Calculated properties

Task: estimate the r2SCAN+rVV10 result for Ca-doped m-ZrO2 (P21/c), 6.25 cat% Ca, with 3.12% compensating O vacancies (polar-phase (001) in-plane lattice, ε∥ = -2%, this phase in its lowest-energy epitaxial orientation, single quasirandom Zr30Ca2O62 supercell) (remark: the monoclinic phase is strongly distorted).
Answer: average bond distance of Ca to its bonded neighbors 2.250 Å

Q: What does r2SCAN+rVV10 give for perovskite CaTiO3 with 1 Pb for Ca in 8 formula units (stress-free, space group Pm) (remark: not checked against measurements)?
A: The average length of the bonds to calcium is 2.486 Å, the min. Ca bond length is 2.332 Å, the effective number of nearest neighbors around Ca is 7.9, the maximum deviation of calcium from its ideal crystallographic position is 0.28 Å, the average length of the bonds to lead is 2.626 Å and the min. Pb bond length is 2.441 Å.